First-principles data

1. a free-standing (011) film of 8 cation layers cut from monoclinic (P21/c) HfO2, with 1 × (3 O replaced by 2 N) on each face per 37 Å² cell: r²SCAN+rVV10 (remark: not checked against measurements; the k-mesh can miss a band edge) ionisation potential averaged over the two faces 5.29 eV, mean of the top- and bottom-surface EAs 1.75 eV, calculated band gap (counting any surface states) 3.5 eV
2. HfZrO4 (Pc), Pt on Hf's site, net spin 1 μB at charge -5 and 0 μB at charge -6: r2SCAN (remark: it has rearranged away from the named sites; one charge is never the lowest (negative U); an unsure charge correction; the host also self-traps holes; such values missed their lab check) full width at half maximum of the emission band at 0 K for hole capture at charge -6 0.45 eV
3. zincblende Ge$_{0.5}$Si$_{0.5}$, B$_\text{Si}$, ordered model, charge -1: HSE06 B-Ge bond length (4 nearest Ge atoms) 2.15 angstrom, stretching force constant between boron and each of its 4 nearest germanium atoms 6.1 eV/Å²
4. Cl at the Σ9 (221)[1$\bar{1}$0] symmetric tilt grain boundary in bcc Mo, 1.12 solute atoms per nm²: RPBE (remark: the same calculation in r2SCAN missed its lab check) E$_{seg}$ at the most stable site (reference: most stable site in bulk Mo, negative = bound) -1.99 eV
5. gaseous TeCl(OtBu): PBE0-D3(BJ) R(Te-Cl), central atom-ligand 2.341 angstrom, R(Te-O), central atom-ligand 1.932 angstrom, intrinsic atomic orbital charge on the central Te 0.71 e, atoms-in-molecules (AIM) charge of the central Te atom 1.01 e
6. the gas-phase reaction Zr(allyl)Cl3 → ZrCl3 + allyl: ωB97M(2)//PBE0-D3(BJ) (remark: not checked against measurements) bond dissociation enthalpy at 298 K 268.6 kJ/mol
7. beta-Ga$_{2}$O$_{3}$, Os$_\text{Ga}$, in its lowest form at each charge: r2SCAN (remark: not checked against measurements) relaxation volume at charge +2, Fermi level at the top of the valence band 3.8 Å3, defect relaxation volume in charge state +2 at E$_{F}$ = E$_{CBM}$ 18.2 Å3
8. Co(0001) whose terrace holds 4.8 F atoms per nm², etch step *CoF + *F → CoF2(g) (the Co is an adatom, and takes F from the terrace), 0.84 nm² cell: r²SCAN+rVV10 (remark: not checked against measurements; the initial surface has a lower form) surface reaction energy before product desorption -0.13 eV